Computed values

With HSE06 + spin-orbit coupling, we obtain for tetragonal thallium monoselenide an intrinsic electron or hole concentration at room temperature of 1.9e+15 cm⁻³, an intrinsic electron or hole concentration at 600 K of 3.9e+17 cm⁻³ and an intrinsic electron or hole concentration at 900 K of 3.2e+18 cm⁻³.
With r2SCAN + spin-orbit coupling, we obtain for cubic Cs2PbCl6 (cesium hexachloroplumbate(IV)) (space group #225) an intrinsic electron or hole concentration at 900 K of 1.1e+16 cm⁻³.